{"compound": "BaAs2P", "space_group": "C2/m", "method": "r²SCAN", "reciprocal of the direction-averaged inverse hole effective mass [m₀]": 0.535}
{"compound": "As2 Ga5 P1 Sb2", "space_group": "Imm2, No. 44", "method": "r²SCAN", "reciprocal of the direction-averaged inverse hole effective mass [m₀]": 0.102}
{"compound": "Ca1 K1 Sb1", "space_group": "P4/nmm, No. 129", "method": "rVV10", "reciprocal of the direction-averaged inverse hole effective mass [m₀]": 2.330, "G_H [GPa]": 9.35, "Hill-averaged Young's modulus [GPa]": 24.26, "single-crystal elastic constant C11 [GPa]": 38.96, "single-crystal elastic constant C12 [GPa]": 4.92}
{"compound": "As1 B1 In1 N1", "space_group": "Amm2, No. 38", "method": "r²SCAN+rVV10", "reciprocal of the direction-averaged inverse hole effective mass [m₀]": 0.247}